Simulation summary

the gas-phase dissociative ionization e⁻ + AlH3(NHMe2) → AlH2(NHMe2) + H⁺ + 2 e⁻ was studied in PBE0-D3(BJ)//ωB97X-D3(BJ) (remark: not checked against measurements), where its reaction threshold energy from thermochemistry at 0 K equals 17.17 eV.